| crystal | space group | functional | result |
|---|---|---|---|
| ZnGa4As4S | R3m | DFT-r2SCAN | nearest neighbours (Ga–S) 2.32 Å; nearest neighbours (Zn–As) 2.41 Å; nearest neighbours (Ga–As) 2.43 Å |
| monazite-type BiPO4 | P21/c | DFT-r2SCAN | nearest neighbours (P–O) 1.53 Å; nearest neighbours (Bi–O) 2.37 Å |
| Nd2Cu2Cd | Cmmm | DFT-r2SCAN | nearest neighbours (Cu–Cu) 2.52 Å; nearest neighbours (Cu–Cd) 2.94 Å; nearest neighbours (Nd–Cu) 3.00 Å |
| NbBr4 | C2/m | r²SCAN+rVV10 | nearest neighbours (Nb–Br) 2.47 Å |
| YGaI | P-3m1 | r²SCAN+rVV10 | nearest neighbours (Ga–Ga) 2.49 Å; nearest neighbours (Y–Ga) 2.93 Å; nearest neighbours (Y–I) 3.12 Å |
| LiSrBO3 | P21/c | DFT-r2SCAN | nearest neighbours (B–O) 1.37 Å; nearest neighbours (Li–O) 1.95 Å; nearest neighbours (Sr–O) 2.51 Å |
| AuScTe2 | P-42_1m | r²SCAN+rVV10 | nearest neighbours (Au–Te) 2.78 Å; nearest neighbours (Sc–Te) 2.87 Å |
| Rb2LiVS4 | Fddd | r²SCAN+rVV10 | nearest neighbours (V–S) 2.15 Å; nearest neighbours (Li–S) 2.39 Å; nearest neighbours (Rb–S) 3.39 Å |
| SrI2·H2O | Pnma | r²SCAN+rVV10 | nearest neighbours (O–H) 0.97 Å; nearest neighbours (Sr–O) 2.68 Å; nearest neighbours (H–I) 2.88 Å |
| Ba2InO3Cl | P4/nmm | DFT-r2SCAN | nearest neighbours (In–O) 2.09 Å; nearest neighbours (Ba–O) 2.55 Å; nearest neighbours (In–Cl) 3.19 Å |
| KCaMnCl5 | C2/c | r²SCAN+U+rVV10 | nearest neighbours (Mn–Cl) 2.36 Å; nearest neighbours (Ca–Cl) 2.63 Å; nearest neighbours (K–Cl) 3.05 Å |
| KFe2As2 | I4/mmm | DFT-r2SCAN | nearest neighbours (Fe–As) 2.43 Å; nearest neighbours (K–As) 3.47 Å |
| spinel Lu2MgS4 | - | DFT-r2SCAN | nearest neighbours (Mg–S) 2.48 Å; nearest neighbours (Lu–S) 2.68 Å |
| K2Zn2Be2Si3O11 | Imma | DFT-r2SCAN | nearest neighbours (Be–O) 1.59 Å; nearest neighbours (Si–O) 1.60 Å; nearest neighbours (Zn–O) 1.94 Å; nearest neighbours (K–O) 2.63 Å |
| CaInMoF6 | P-31c | r²SCAN+U | nearest neighbours (Mo–F) 2.07 Å; nearest neighbours (Ca–F) 2.27 Å; nearest neighbours (In–F) 2.74 Å |
| BaPd2As2 | I4/mmm | DFT-r2SCAN | nearest neighbours (Pd–As) 2.54 Å; nearest neighbours (Ba–As) 3.41 Å |